Calculated properties

HoNd2K3O6 (space group #12); r²SCAN (remark: 4f levels left out); computed VBM–CBM gap 4.21 eV
Cu3CsS2 (space group #164); r2SCAN+rVV10; electric field gradient (EFG) V_zz at cesium nuclei 1.64 ×10²¹ V/m²; EFG asymmetry parameter η at the Cs site 0.00; modulus of the cesium nuclear quadrupole coupling e²Qq/h 0.136 MHz; highest pure quadrupole resonance frequency of cesium 0.029 MHz; electric field gradient (EFG) V_zz at copper nuclei -8.61 ×10²¹ V/m²; EFG asymmetry parameter η at the Cu site 0.01
CoLi4SiO6 (space group #5); r2SCAN+U; mean-field estimate of the ordering temperature 9.2 K; Curie–Weiss temperature 9.1 K
PdNiSrO4 (space group #74); r2SCAN+U; average net Bader charge per Sr atom 1.59 e; average net Bader charge per Ni atom 1.29 e; average net Bader charge per Pd atom 1.45 e; average net Bader charge per O atom -1.08 e